Relaxed structures from a DFT study of Si on Ga's site at the As core of the Lomer edge dislocation in GaAs (F-43m)

They can include metastable forms and reference structures, such as a clean host or a free molecule. Learned potentials proposed many of the starting structures, and made any amorphous part.

The defect in the dipole's cell (As280Ga279Si, charge -1), relaxed in r2SCAN:
560
Lattice="19.9079 -20.1493 -2.0116 19.9108 20.1493 1.9971 0 0 16.0337" pbc="T T T"
Ga 19.951 -18.002 -0.009
As 22.043 -16.565 -0.011
As 18.087 -16.492 -0.008
Ga 24.433 -12.289 -0.011
Ga 20.45 -12.241 -0.007
Ga 16.547 -12.145 -0.01
Ga 12.61 -11.982 -0.022
As 26.509 -10.896 -0.012
As 18.531 -10.754 -0.007
As 22.46 -10.806 -0.008
As 10.615 -10.659 -0.006
As 14.627 -10.695 0.006
Ga 8.632 -6.668 -0.004
Ga 12.599 -6.668 -0.007
Ga 16.5 -6.563 -0.007
Ga 20.376 -6.473 -0.008
Ga 24.393 -6.466 -0.011
Ga 28.486 -6.396 -0.012
Ga 32.564 -6.397 -0.013
As 10.615 -5.359 -0.004
As 6.725 -5.221 -0.002
As 14.506 -5.222 -0.006
As 18.358 -5.039 -0.007
As 22.326 -5.026 -0.009
As 26.37 -4.979 -0.009
As 34.68 -4.978 -0.016
As 30.525 -4.88 -0.013
Ga 9.399 -1.236 -0.005
Ga 11.833 -1.236 -0.004
Ga 5.551 -0.82 -0.001
Ga 15.68 -0.82 -0.007
Ga 1.54 -0.739 0
Ga 19.692 -0.739 -0.008
Ga 23.731 -0.698 -0.006
Ga 37.321 -0.697 -0.016
Ga 27.79 -0.62 -0.004
Ga 33.259 -0.618 -0.004
As 19.553 -19.403 1.995
Ga 18.292 -15.085 1.998
Ga 22.252 -15.142 1.994
As 20.327 -13.661 1.997
As 24.341 -13.742 1.993
As 16.454 -13.517 1.997
Ga 18.534 -9.359 1.996
Ga 22.465 -9.361 1.996
Ga 26.505 -9.406 1.992
Ga 10.615 -9.316 2
Ga 14.624 -9.33 1.998
As 8.604 -8.01 2.002
As 12.626 -8.01 1.999
As 16.578 -7.935 1.998
As 20.474 -7.899 1.996
As 24.473 -7.928 1.994
As 28.507 -7.893 1.992
Ga 10.615 -4.026 2
Ga 6.843 -3.859 2.002
Ga 14.389 -3.859 1.998
Ga 18.164 -3.623 1.997
Ga 22.135 -3.594 1.995
Ga 26.231 -3.521 1.995
Ga 34.818 -3.52 1.988
Ga 30.525 -3.379 1.993
As 8.791 -2.511 2
As 12.44 -2.512 2
As 5.118 -2.213 2.003
As 16.113 -2.213 1.998
As 20.05 -2.146 1.996
As 24.063 -2.119 1.997
As 36.987 -2.118 1.987
As 28.22 -2.016 1.991
As 32.828 -2.015 1.99
Ga 8.184 1.91 2.002
Ga 13.049 1.91 1.999
Ga 4.056 2.1 2.004
Ga 17.177 2.1 1.997
Ga 21.19 2.146 1.999
Ga 25.096 2.208 1.993
Ga 35.956 2.207 1.99
Ga 28.774 2.661 2.023
Ga 32.276 2.663 2.016
As 10.617 3.103 2
As 6.241 3.467 2.002
As 14.991 3.466 1.999
As 19.098 3.583 1.999
As 23.054 3.657 1.994
As 26.761 3.926 1.99
As 34.291 3.925 1.984
As 30.525 4.285 2.035
Ga 8.602 7.713 2
Ga 12.632 7.713 2
Ga 16.709 7.859 2
Ga 20.692 7.909 1.996
Ga 24.593 8.004 1.994
Ga 28.531 8.167 1.977
As 10.617 9.234 2
As 14.633 9.253 2.001
As 18.681 9.343 1.997
As 22.61 9.396 1.998
As 26.514 9.454 2.008
Ga 24.642 13.587 1.995
Ga 16.75 13.684 1.998
Ga 20.766 13.676 1.997
As 18.816 15.124 1.998
As 22.783 15.111 1.996
Ga 19.951 -18.003 3.999
As 22.043 -16.565 3.998
As 18.087 -16.492 4.003
Ga 24.433 -12.289 3.997
Ga 20.45 -12.241 4.001
Ga 16.547 -12.145 4.004
Ga 12.61 -11.982 4.021
As 26.509 -10.896 3.996
As 18.531 -10.754 4
As 22.46 -10.806 4
As 10.615 -10.659 4.006
As 14.627 -10.695 3.99
Ga 8.632 -6.668 4.008
Ga 12.599 -6.668 4.005
Ga 16.499 -6.563 4.002
Ga 20.375 -6.473 4
Ga 24.392 -6.466 3.999
Ga 28.486 -6.397 3.997
Ga 32.565 -6.398 3.996
As 10.615 -5.359 4.005
As 6.725 -5.222 4.006
As 14.506 -5.222 4.003
As 18.358 -5.039 4.001
As 22.325 -5.027 3.999
As 26.37 -4.979 4.001
As 34.68 -4.979 3.993
As 30.525 -4.882 3.997
Ga 9.399 -1.236 4.004
Ga 11.833 -1.236 4.005
Ga 5.551 -0.82 4.007
Ga 15.68 -0.82 4.002
Ga 1.54 -0.74 4.008
Ga 19.692 -0.74 4.001
Ga 23.731 -0.702 4.002
Ga 27.769 -0.651 3.998
Ga 33.277 -0.65 3.997
Ga 37.32 -0.7 3.992
As 7.749 0.529 4.006
As 13.482 0.529 4.003
As 3.677 0.697 4.008
As 17.554 0.697 4.001
As 21.588 0.745 4.003
As 25.607 0.838 3.998
As 35.445 0.839 3.996
As 29.279 1.306 4.001
As 31.772 1.307 3.994
Ga 10.617 4.63 4.004
Ga 6.402 4.909 4.006
Ga 14.831 4.909 4.003
Ga 18.89 5.006 4.003
Ga 22.849 5.064 4
Ga 26.682 5.274 4
Ga 34.369 5.274 3.994
Si 30.526 5.546 3.997
As 8.582 6.208 4.005
As 12.652 6.208 4.004
As 16.801 6.406 4.004
As 20.815 6.489 4
As 24.686 6.632 4.001
As 28.568 6.802 3.998
As 32.483 6.802 3.996
Ga 10.617 10.74 4.004
Ga 14.637 10.743 4.005
Ga 18.676 10.789 4.001
Ga 22.607 10.791 4.001
Ga 26.517 10.819 3.999
As 16.668 12.222 4.002
As 24.564 12.215 4
As 12.635 12.256 4.004
As 20.667 12.25 4.001
Ga 22.978 16.526 4.001
Ga 19.007 16.556 4.003
As 21.092 18.004 4.001
As 19.554 -19.402 6.004
Ga 18.313 -15.084 6.008
Ga 22.261 -15.142 6.003
As 20.341 -13.659 6.006
As 24.347 -13.741 6.002
As 16.482 -13.519 6.007
Ga 18.534 -9.359 6.004
Ga 22.465 -9.361 6.004
Ga 26.505 -9.406 6.001
Ga 10.615 -9.321 6.019
Ga 14.62 -9.343 6.001
As 8.604 -8.014 6.01
As 12.626 -8.014 6.007
As 16.573 -7.942 6.001
As 20.474 -7.899 6.004
As 24.473 -7.928 6.003
As 28.507 -7.893 6.002
Ga 10.615 -4.027 6.01
Ga 6.843 -3.86 6.011
Ga 14.389 -3.86 6.007
Ga 18.164 -3.623 6.005
Ga 22.135 -3.594 6.003
Ga 26.232 -3.522 6.006
Ga 34.818 -3.52 5.999
Ga 30.525 -3.379 6.002
As 8.791 -2.511 6.009
As 12.44 -2.513 6.009
As 5.118 -2.213 6.011
As 16.113 -2.213 6.006
As 20.05 -2.146 6.005
As 24.063 -2.12 6.007
As 36.988 -2.118 5.997
As 28.22 -2.016 6.004
As 32.828 -2.016 6.003
Ga 8.184 1.91 6.01
Ga 13.049 1.91 6.008
Ga 4.056 2.1 6.012
Ga 17.177 2.1 6.005
Ga 21.19 2.146 6.006
Ga 25.096 2.208 6.005
Ga 35.956 2.207 6.002
Ga 28.775 2.661 5.978
Ga 32.277 2.662 5.971
As 10.616 3.103 6.009
As 6.241 3.467 6.01
As 14.991 3.466 6.007
As 19.098 3.583 6.008
As 23.053 3.657 6.005
As 26.761 3.925 6.01
As 34.291 3.925 6.005
As 30.526 4.286 5.959
Ga 8.602 7.713 6.009
Ga 12.632 7.713 6.008
Ga 16.709 7.859 6.008
Ga 20.692 7.909 6.004
Ga 24.594 8.005 6.008
Ga 28.531 8.167 6.019
As 10.617 9.234 6.008
As 14.633 9.253 6.009
As 18.681 9.343 6.005
As 22.61 9.396 6.004
As 26.514 9.454 5.991
Ga 24.642 13.586 6.004
Ga 16.75 13.684 6.007
Ga 20.766 13.676 6.006
As 18.816 15.123 6.006
As 22.784 15.111 6.005
Ga 19.953 -18.001 8.008
As 22.046 -16.565 8.007
As 18.091 -16.491 8.011
Ga 24.436 -12.288 8.006
Ga 20.454 -12.239 8.01
Ga 16.551 -12.141 8.011
Ga 12.631 -11.977 8.021
As 26.511 -10.895 8.005
As 18.536 -10.752 8.009
As 22.464 -10.805 8.009
As 10.615 -10.674 8.014
As 14.64 -10.681 8.011
Ga 8.63 -6.672 8.016
Ga 12.6 -6.671 8.013
Ga 16.498 -6.567 8.007
Ga 20.376 -6.474 8.008
Ga 24.393 -6.466 8.008
Ga 28.486 -6.397 8.007
Ga 32.564 -6.397 8.006
As 10.615 -5.363 8.012
As 6.725 -5.223 8.014
As 14.506 -5.223 8.011
As 18.356 -5.041 8.008
As 22.326 -5.027 8.007
As 26.37 -4.979 8.011
As 34.68 -4.978 8.003
As 30.525 -4.88 8.007
Ga 9.399 -1.237 8.013
Ga 11.833 -1.237 8.014
Ga 5.551 -0.82 8.016
Ga 15.68 -0.82 8.01
Ga 1.54 -0.74 8.017
Ga 19.692 -0.74 8.009
Ga 23.731 -0.699 8.011
Ga 37.321 -0.697 8.001
Ga 27.79 -0.619 7.998
Ga 33.259 -0.619 7.998
As 7.749 0.529 8.014
As 13.482 0.528 8.012
As 3.678 0.698 8.017
As 17.554 0.698 8.009
As 21.587 0.746 8.011
As 25.606 0.84 8.008
As 35.445 0.841 8.005
As 29.28 1.354 7.996
As 31.769 1.353 7.988
Ga 10.617 4.63 8.013
Ga 6.405 4.909 8.014
Ga 14.828 4.909 8.011
Ga 18.88 5.007 8.012
Ga 22.828 5.065 8.01
Ga 26.667 5.298 8.015
Ga 34.385 5.298 8.01
Ga 30.526 5.597 8.005
As 8.584 6.208 8.013
As 12.65 6.208 8.012
As 16.794 6.407 8.013
As 20.8 6.49 8.009
As 24.658 6.63 8.011
As 28.507 6.831 8.013
As 32.545 6.832 8.012
Ga 10.617 10.74 8.013
Ga 14.637 10.743 8.013
Ga 18.676 10.789 8.01
Ga 22.608 10.791 8.009
Ga 26.522 10.806 8.002
As 16.668 12.222 8.011
As 24.569 12.208 8.003
As 12.635 12.256 8.013
As 20.667 12.25 8.009
Ga 22.978 16.526 8.009
Ga 19.007 16.556 8.011
As 21.092 18.004 8.01
As 19.555 -19.402 10.011
Ga 18.313 -15.082 10.014
Ga 22.263 -15.142 10.011
As 20.343 -13.659 10.014
As 24.348 -13.741 10.01
As 16.483 -13.518 10.013
Ga 18.537 -9.358 10.013
Ga 22.468 -9.359 10.014
Ga 26.506 -9.405 10.01
Ga 10.615 -9.327 10.017
Ga 14.629 -9.331 10.015
As 8.604 -8.017 10.018
As 12.625 -8.016 10.016
As 16.581 -7.934 10.015
As 20.476 -7.898 10.013
As 24.475 -7.926 10.013
As 28.507 -7.891 10.011
Ga 10.616 -4.03 10.017
Ga 6.842 -3.861 10.019
Ga 14.39 -3.861 10.015
Ga 18.163 -3.627 10.014
Ga 22.137 -3.594 10.012
Ga 26.237 -3.513 10.011
Ga 34.813 -3.512 10.004
Ga 30.526 -3.372 10.008
As 8.791 -2.513 10.017
As 12.44 -2.515 10.017
As 5.118 -2.214 10.02
As 16.114 -2.213 10.014
As 20.05 -2.148 10.013
As 24.064 -2.118 10.015
As 36.987 -2.116 10.005
As 28.226 -2.002 10.005
As 32.823 -2.002 10.005
Ga 8.185 1.91 10.018
Ga 13.048 1.909 10.016
Ga 4.057 2.1 10.021
Ga 17.176 2.1 10.014
Ga 21.188 2.147 10.015
Ga 25.098 2.213 10.013
Ga 35.954 2.213 10.01
Ga 28.786 2.675 10.013
Ga 32.265 2.674 10.004
As 10.616 3.103 10.017
As 6.243 3.467 10.018
As 14.99 3.466 10.015
As 19.095 3.584 10.016
As 23.05 3.657 10.013
As 26.762 3.928 10.015
As 34.289 3.927 10.01
As 30.525 4.27 9.997
Ga 8.602 7.713 10.017
Ga 12.632 7.713 10.017
Ga 16.706 7.86 10.017
Ga 20.687 7.911 10.014
Ga 24.589 8.008 10.015
Ga 28.51 8.173 10.019
As 10.617 9.235 10.017
As 14.631 9.254 10.018
As 18.678 9.344 10.014
As 22.605 9.398 10.014
As 26.501 9.468 10.012
Ga 24.644 13.582 10.009
Ga 16.75 13.684 10.016
Ga 20.766 13.676 10.014
As 18.816 15.123 10.015
As 22.785 15.108 10.011
Ga 19.953 -18.002 12.015
As 22.046 -16.565 12.014
As 18.091 -16.492 12.017
Ga 24.436 -12.289 12.015
Ga 20.454 -12.239 12.017
Ga 16.551 -12.141 12.016
Ga 12.631 -11.977 12.012
As 26.511 -10.896 12.013
As 18.536 -10.752 12.017
As 22.463 -10.805 12.017
As 10.615 -10.674 12.02
As 14.64 -10.681 12.019
Ga 8.63 -6.671 12.021
Ga 12.601 -6.671 12.018
Ga 16.498 -6.567 12.022
Ga 20.376 -6.473 12.017
Ga 24.395 -6.462 12.016
Ga 28.487 -6.392 12.015
Ga 32.564 -6.393 12.014
As 10.615 -5.363 12.022
As 6.725 -5.223 12.023
As 14.506 -5.223 12.02
As 18.357 -5.041 12.02
As 22.326 -5.026 12.016
As 26.373 -4.972 12.018
As 34.677 -4.971 12.011
As 30.525 -4.873 12.014
Ga 9.399 -1.237 12.02
Ga 11.833 -1.237 12.021
Ga 5.551 -0.821 12.024
Ga 15.68 -0.821 12.018
Ga 1.54 -0.74 12.025
Ga 19.692 -0.741 12.017
Ga 23.732 -0.697 12.019
Ga 37.32 -0.696 12.009
Ga 27.793 -0.626 12.014
Ga 33.257 -0.625 12.014
As 7.749 0.528 12.022
As 13.483 0.528 12.02
As 3.678 0.697 12.025
As 17.554 0.697 12.017
As 21.586 0.746 12.019
As 25.608 0.839 12.015
As 35.444 0.84 12.013
As 29.28 1.339 12.018
As 31.77 1.339 12.01
Ga 10.617 4.629 12.021
Ga 6.406 4.909 12.023
Ga 14.827 4.909 12.02
Ga 18.879 5.007 12.02
Ga 22.828 5.067 12.017
Ga 26.669 5.303 12.017
Ga 34.382 5.303 12.012
Ga 30.526 5.57 12.014
As 8.584 6.208 12.022
As 12.649 6.208 12.021
As 16.794 6.407 12.021
As 20.799 6.491 12.017
As 24.657 6.632 12.018
As 28.514 6.828 12.015
As 32.537 6.829 12.013
Ga 10.617 10.741 12.022
Ga 14.636 10.744 12.022
Ga 18.674 10.79 12.019
Ga 22.605 10.792 12.018
Ga 26.512 10.818 12.016
As 16.666 12.224 12.021
As 24.561 12.216 12.017
As 12.635 12.258 12.023
As 20.665 12.251 12.018
Ga 22.979 16.522 12.017
Ga 19.006 16.556 12.019
As 21.093 18.002 12.018
As 19.554 -19.401 14.02
Ga 18.312 -15.084 14.021
Ga 22.261 -15.142 14.019
As 20.341 -13.659 14.022
As 24.347 -13.742 14.018
As 16.482 -13.519 14.02
Ga 18.534 -9.359 14.022
Ga 22.466 -9.36 14.021
Ga 26.505 -9.405 14.017
Ga 10.615 -9.32 14.015
Ga 14.62 -9.343 14.029
As 8.604 -8.014 14.027
As 12.626 -8.014 14.024
As 16.573 -7.942 14.028
As 20.474 -7.899 14.022
As 24.474 -7.927 14.019
As 28.507 -7.892 14.017
Ga 10.615 -4.027 14.024
Ga 6.843 -3.859 14.027
Ga 14.389 -3.86 14.023
Ga 18.165 -3.623 14.022
Ga 22.137 -3.593 14.02
Ga 26.238 -3.513 14.024
Ga 34.813 -3.512 14.017
Ga 30.526 -3.372 14.02
As 8.791 -2.511 14.025
As 12.44 -2.513 14.025
As 5.118 -2.213 14.028
As 16.114 -2.213 14.023
As 20.051 -2.145 14.022
As 24.064 -2.117 14.023
As 36.986 -2.116 14.013
As 28.226 -2.002 14.023
As 32.823 -2.001 14.023
Ga 8.185 1.909 14.026
Ga 13.048 1.909 14.024
Ga 4.057 2.1 14.029
Ga 17.176 2.1 14.022
Ga 21.188 2.146 14.023
Ga 25.098 2.213 14.018
Ga 35.954 2.213 14.015
Ga 28.785 2.675 14.024
Ga 32.265 2.675 14.015
As 10.616 3.102 14.025
As 6.243 3.467 14.027
As 14.99 3.466 14.024
As 19.095 3.584 14.024
As 23.05 3.657 14.02
As 26.761 3.928 14.018
As 34.289 3.927 14.013
As 30.525 4.27 14.031
Ga 8.602 7.713 14.026
Ga 12.632 7.713 14.025
Ga 16.706 7.86 14.025
Ga 20.687 7.911 14.021
Ga 24.589 8.008 14.02
Ga 28.51 8.172 14.011
As 10.617 9.234 14.026
As 14.631 9.253 14.026
As 18.678 9.344 14.022
As 22.605 9.398 14.022
As 26.501 9.468 14.02
Ga 24.644 13.583 14.024
Ga 16.747 13.688 14.024
Ga 20.765 13.676 14.023
As 18.816 15.124 14.024
As 22.785 15.108 14.023
As 7.749 0.529 16.031
As 13.482 0.529 16.029
As 3.678 0.698 16.034
As 17.554 0.698 16.026
As 21.587 0.747 16.028
As 25.607 0.84 16.023
As 35.446 0.841 16.02
As 29.281 1.353 16.04
As 31.77 1.354 16.033
Ga 10.617 4.629 16.03
Ga 6.405 4.909 16.031
Ga 14.828 4.909 16.028
Ga 18.88 5.006 16.028
Ga 22.828 5.065 16.023
Ga 26.667 5.298 16.018
Ga 34.385 5.298 16.013
Ga 30.526 5.597 16.024
As 8.584 6.208 16.03
As 12.65 6.208 16.029
As 16.795 6.407 16.029
As 20.8 6.49 16.025
As 24.658 6.63 16.024
As 28.507 6.831 16.016
As 32.545 6.832 16.015
Ga 10.617 10.741 16.029
Ga 14.637 10.744 16.03
Ga 18.676 10.789 16.026
Ga 22.608 10.791 16.027
Ga 26.521 10.806 16.03
As 16.668 12.223 16.027
As 24.569 12.208 16.03
As 12.635 12.257 16.029
As 20.667 12.25 16.027
Ga 22.978 16.526 16.026
Ga 19.005 16.557 16.028
As 21.091 18.004 16.027
